Q: What does r2SCAN meta-GGA give for an O atom (bonded to 1 In, 1 Ga and 2 Zn; 3.00 Å from the defect) at interstitial H (charge +1; as a hydroxyl; nearest metals Zn at 2.3 Å, Ga at 2.5 Å, Zn at 2.6 Å, Ga at 2.7 Å and Zn at 3.4 Å) in glassy InGaZnO4 (remark: such values missed their lab check; a learned potential made the glass)?
A: The C_Q(¹⁷O) is 3.34 MHz and the electric-field-gradient (EFG) asymmetry η is 0.48.

Task: estimate the LAK on r2SCAN geometries result for an O atom (bonded to 3 Ga; 2.60 Å from the defect) at an O vacancy (charge +2; the missing O was bonded to 3 Ga; nearest metals Ga at 1.8 Å, Ga at 2.2 Å, Ga at 2.4 Å, Ga at 2.4 Å and Ga at 3.2 Å) in glassy Ga2O3 (remark: such values missed their lab check; a learned potential made the glass; includes a lasting rearrangement of the glass).
Answer: C_Q(¹⁷O) 5.58 MHz

Task: estimate the r2SCAN meta-GGA result for an O atom (bonded to 3 In at 2.05 to 2.34 Å) in amorphous In-Zn oxide (In:Zn = 2:1) (defect-free, quenched sample 1) (remark: such values missed their lab check; a learned potential made the glass).
Answer: C_Q(¹⁷O) -4.19 MHz and electric-field-gradient (EFG) asymmetry η 0.18

Task: estimate the r2SCAN meta-GGA result for an O atom (bonded to 4 In; 3.82 Å from the defect) at an O vacancy holding one H (charge -1; as H on metal; the missing O was bonded to 1 Ga and 2 Zn; nearest metals Zn at 2.0 Å, Zn at 2.0 Å, Ga at 2.1 Å, In at 2.6 Å and Ga at 3.3 Å) in amorphous In-Ga-Zn-O (In:Ga:Zn = 5:1:3) (remark: such values missed their lab check; a learned potential made the glass; metals trap two of the electrons, and in HSE06 such forms are almost never as stable as charge +1).
Answer: C_Q(¹⁷O) 0.98 MHz and electric-field-gradient (EFG) asymmetry η 0.61

Q: What does HSE06 on r2SCAN geometries give for an O atom (bonded to 4 In; 3.09 Å from the defect) at an O vacancy holding one H (charge +1; as H on metal; the missing O was bonded to 2 In and 2 Ga; nearest metals Ga at 2.0 Å, In at 2.1 Å, Ga at 2.3 Å, In at 2.7 Å and Ga at 3.3 Å) in amorphous indium gallium oxide with an atomic In:Ga ratio of 3:1 (remark: such values missed their lab check; a learned potential made the glass; the sign means little, as η is near 1)?
A: The C_Q(¹⁷O) is -1.52 MHz.

Q: What does r2SCAN meta-GGA give for an O atom (bonded to 2 In and 1 Ga; 3.20 Å from the defect) at an O vacancy holding one H (charge -1; as H on metal; the missing O was bonded to 4 In; nearest metals In at 1.7 Å, In at 1.9 Å, In at 2.2 Å, In at 3.1 Å and In at 3.7 Å) in amorphous In-Ga-Zn oxide (In:Ga:Zn = 10:1:1) (remark: such values missed their lab check; a learned potential made the glass; it may ionize in a larger cell; metals trap two of the electrons, and in HSE06 such forms are almost never as stable as charge +1)?
A: The C_Q(¹⁷O) is 3.29 MHz and the electric-field-gradient (EFG) asymmetry η is 0.68.

Q: What does r2SCAN meta-GGA give for an O atom (neighbours In at 2.01 Å (which has 5 O), In at 2.08 Å (6 O), In at 2.16 Å (5 O); 2.69 Å from the defect) at an O vacancy (charge +2; the missing O was bonded to 2 In and 2 Zn; nearest metals Zn at 2.2 Å, In at 2.4 Å, In at 2.5 Å, Zn at 2.7 Å and Ga at 3.4 Å) in amorphous In-Ga-Zn-O (In:Ga:Zn = 3:1:1) (remark: such values missed their lab check; a learned potential made the glass)?
A: The C_Q(¹⁷O) is 4.82 MHz and the electric-field-gradient (EFG) asymmetry η is 0.51.

Q: What does r2SCAN meta-GGA give for an O atom (bonded to 1 In and 2 Ga; 3.26 Å from the defect) at an O vacancy holding one H (charge +1; as H on metal; the missing O was bonded to 4 In; nearest metals In at 2.1 Å, In at 2.2 Å, In at 2.3 Å, Ga at 3.3 Å and In at 3.6 Å) in amorphous indium gallium oxide with an atomic In:Ga ratio of 1:2 (remark: such values missed their lab check; a learned potential made the glass)?
A: The C_Q(¹⁷O) is 5.13 MHz and the electric-field-gradient (EFG) asymmetry η is 0.73.

Task: estimate the HSE06 on r2SCAN geometries result for an O atom (bonded to 1 Ga and 3 Zn; 2.81 Å from the defect) at interstitial H (charge -1; as a hydroxyl; nearest metals Ga at 2.4 Å, Zn at 2.5 Å, Zn at 2.6 Å, Ga at 2.8 Å and Ga at 3.0 Å) in amorphous In-Ga-Zn-O (In:Ga:Zn = 1:1:4) (remark: such values missed their lab check; a learned potential made the glass; it may ionize in a larger cell; metals trap two of the electrons, and in HSE06 such forms are almost never as stable as charge +1).
Answer: C_Q(¹⁷O) 2.44 MHz

Task: estimate the LAK on r2SCAN geometries result for an O atom (bonded to 1 Ga and 3 Zn; 3.72 Å from the defect) at interstitial H (charge +1; as a hydroxyl; nearest metals Zn at 2.5 Å, Zn at 2.5 Å, Zn at 2.7 Å, Zn at 2.9 Å and Zn at 3.2 Å) in amorphous Ga-Zn oxide (Ga:Zn = 1:2) (remark: such values missed their lab check; a learned potential made the glass; includes a lasting rearrangement of the glass).
Answer: C_Q(¹⁷O) 2.93 MHz

Task: estimate the HSE06 on r2SCAN geometries result for an O atom (of a hydroxyl; neighbours In at 2.24 Å (which has 6 O), In at 2.25 Å (6 O), In at 2.46 Å (5 O); H at 0.972 Å; 0.97 Å from the defect) at an O vacancy holding two H (charge +2; as one H on metal and a hydroxyl; the missing O was bonded to 4 In; nearest metals In at 2.1 Å, In at 2.2 Å, In at 2.3 Å, In at 2.7 Å and In at 3.6 Å) in amorphous In-Ga-Zn-O (In:Ga:Zn = 4:1:1) (remark: such values missed their lab check; a learned potential made the glass; includes a lasting rearrangement of the glass).
Answer: C_Q(¹⁷O) -6.11 MHz and electric-field-gradient (EFG) asymmetry η 0.46

Task: estimate the HSE06 on r2SCAN geometries result for an O atom (bonded to 3 In; 3.07 Å from the defect) at an O vacancy holding two H (charge 0; as two H on metals; the missing O was bonded to 4 In; nearest metals In at 1.9 Å, In at 2.4 Å, In at 2.6 Å, In at 3.5 Å and In at 3.6 Å) in amorphous In-Ga-Zn-O (In:Ga:Zn = 2:1:1) (remark: such values missed their lab check; a learned potential made the glass; includes a lasting rearrangement of the glass).
Answer: C_Q(¹⁷O) 4.62 MHz

Task: estimate the LAK on r2SCAN geometries result for an O atom (bonded to 2 Ga and 1 Zn; 3.08 Å from the defect) at an O vacancy (charge +2; the missing O was bonded to 2 Ga and 1 Zn; nearest metals Zn at 2.7 Å, Ga at 2.7 Å, Ga at 3.1 Å, Zn at 3.7 Å and Ga at 3.8 Å) in amorphous Ga-Zn oxide (Ga:Zn = 1:1) (remark: such values missed their lab check; a learned potential made the glass).
Answer: C_Q(¹⁷O) 4.23 MHz

Task: estimate the LAK on r2SCAN geometries result for an O atom (bonded to 2 In and 1 Ga; 3.67 Å from the defect) at interstitial H (charge +1; as a hydroxyl; nearest metals Zn at 2.3 Å, Zn at 2.3 Å, Zn at 2.5 Å, In at 2.6 Å and In at 2.7 Å) in amorphous In-Ga-Zn-O (In:Ga:Zn = 3:1:2) (remark: such values missed their lab check; a learned potential made the glass).
Answer: C_Q(¹⁷O) -3.24 MHz

Task: estimate the r2SCAN meta-GGA result for an O atom (bonded to 2 In and 1 Ga; to 2 In and 2 Ga without the defect; 2.04 Å from the defect) at an O vacancy (charge +2; the missing O was bonded to 2 In, 1 Ga and 1 Zn; nearest metals Zn at 2.0 Å, In at 2.3 Å, In at 2.4 Å, Ga at 2.5 Å and Ga at 2.7 Å) in amorphous In-Ga-Zn oxide (In:Ga:Zn = 4:2:3) (remark: such values missed their lab check; a learned potential made the glass).
Answer: C_Q(¹⁷O) 5.07 MHz and electric-field-gradient (EFG) asymmetry η 0.20

Task: estimate the LAK on r2SCAN geometries result for an O atom (bonded to 1 In, 1 Ga and 1 Zn; 3.45 Å from the defect) at interstitial H (charge +1; as a hydroxyl; nearest metals In at 2.7 Å, In at 2.8 Å, In at 2.9 Å, In at 2.9 Å and In at 3.0 Å) in amorphous In-Ga-Zn-O (In:Ga:Zn = 2:3:1) (remark: such values missed their lab check; a learned potential made the glass).
Answer: C_Q(¹⁷O) 4.90 MHz

Task: estimate the r2SCAN meta-GGA result for an O atom (bonded to 1 In, 1 Ga and 2 Zn at 1.86 to 2.32 Å) in amorphous In-Ga-Zn-O (In:Ga:Zn = 1:3:2) (defect-free, quenched sample 7) (remark: such values missed their lab check; a learned potential made the glass).
Answer: C_Q(¹⁷O) -2.19 MHz and electric-field-gradient (EFG) asymmetry η 0.84

Task: estimate the r2SCAN meta-GGA result for an O atom (bonded to 1 In and 2 Zn; 3.71 Å from the defect) at interstitial H (charge +1; as a hydroxyl; nearest metals Ga at 2.4 Å, Zn at 2.6 Å, Zn at 2.7 Å, Zn at 2.8 Å and Ga at 3.2 Å) in amorphous In-Ga-Zn-O (In:Ga:Zn = 1:3:6) (remark: such values missed their lab check; a learned potential made the glass).
Answer: C_Q(¹⁷O) 3.95 MHz and electric-field-gradient (EFG) asymmetry η 0.57

Task: estimate the HSE06 on r2SCAN geometries result for an O atom (bonded to 2 In, 1 Ga and 1 Zn; 2.85 Å from the defect) at an O vacancy holding two H (charge +2; as one H on metal and a hydroxyl; the missing O was bonded to 1 In and 3 Zn; nearest metals Zn at 1.7 Å, Zn at 2.2 Å, Zn at 2.2 Å, In at 2.5 Å and Zn at 3.0 Å) in amorphous In-Ga-Zn oxide (In:Ga:Zn = 2:1:3) (remark: such values missed their lab check; a learned potential made the glass).
Answer: C_Q(¹⁷O) 1.45 MHz

Q: What does r2SCAN meta-GGA give for an O atom (bonded to 1 Ga and 3 Zn; 1.88 Å from the defect) at an O vacancy holding one H (charge -1; as H on metal; the missing O was bonded to 2 In and 2 Zn; nearest metals Zn at 2.0 Å, In at 2.1 Å, In at 2.3 Å, Zn at 2.4 Å and Ga at 2.7 Å) in amorphous In-Ga-Zn-O (In:Ga:Zn = 2:1:2) (remark: such values missed their lab check; a learned potential made the glass; it may ionize in a larger cell; metals trap two of the electrons, and in HSE06 such forms are almost never as stable as charge +1)?
A: The C_Q(¹⁷O) is -2.14 MHz and the electric-field-gradient (EFG) asymmetry η is 0.85.

Task: estimate the LAK on r2SCAN geometries result for an O atom (neighbours Zn at 1.88 Å (which has 3 O), In at 2.12 Å (5 O), In at 2.19 Å (5 O); 2.44 Å from the defect) at an O vacancy (charge +2; the missing O was bonded to 1 In and 3 Zn; nearest metals In at 2.1 Å, Zn at 2.3 Å, Zn at 2.5 Å, Zn at 2.8 Å and Ga at 3.4 Å) in amorphous In-Ga-Zn-O (In:Ga:Zn = 1:1:2) (remark: such values missed their lab check; a learned potential made the glass).
Answer: C_Q(¹⁷O) 6.03 MHz and electric-field-gradient (EFG) asymmetry η 0.41

Q: What does LAK on r2SCAN geometries give for an O atom (bonded to 3 In and 1 Zn; to 3 In without the defect; 3.34 Å from the defect) at an O vacancy (charge 0; the missing O was bonded to 4 In; nearest metals In at 1.5 Å, In at 2.1 Å, In at 2.2 Å, In at 2.6 Å and Zn at 3.7 Å) in amorphous In-Ga-Zn-O (In:Ga:Zn = 5:1:6) (remark: such values missed their lab check; a learned potential made the glass; the sign means little, as η is near 1)?
A: The C_Q(¹⁷O) is -2.72 MHz.

Task: estimate the LAK on r2SCAN geometries result for an O atom (bonded to 3 Ga; 3.17 Å from the defect) at interstitial H (charge +1; as a hydroxyl; nearest metals In at 2.4 Å, Ga at 2.5 Å, In at 2.6 Å, Ga at 3.0 Å and Ga at 3.4 Å) in amorphous indium gallium oxide with an atomic In:Ga ratio of 1:5 (remark: such values missed their lab check; a learned potential made the glass).
Answer: C_Q(¹⁷O) 5.75 MHz

Task: estimate the r2SCAN meta-GGA result for an O atom (neighbours Zn at 1.92 Å (which has 4 O), Zn at 2.02 Å (4 O), In at 2.13 Å (6 O), Zn at 2.45 Å (5 O); 2.28 Å from the defect) at an O vacancy (charge 0; the missing O was bonded to 1 In and 3 Zn; nearest metals In at 1.5 Å, Zn at 1.7 Å, Zn at 2.4 Å, Zn at 2.4 Å and In at 3.4 Å) in amorphous indium zinc oxide with an atomic In:Zn ratio of 1:1 (remark: such values missed their lab check; a learned potential made the glass; the sign means little, as η is near 1).
Answer: C_Q(¹⁷O) 2.69 MHz and electric-field-gradient (EFG) asymmetry η 0.99